Computed values

r2SCAN+SOC gives the (010) surface plane of HgCu2GeS3Te [Cm] (film 4.0 angstroms in thickness) (remark: doubtful: it includes the strain energy of another functional's geometry) a surface energy of 0.42 J/m2.

BEEF-vdW gives NiMg2O4 [Cmmm] a computed band gap of 1.23 eV.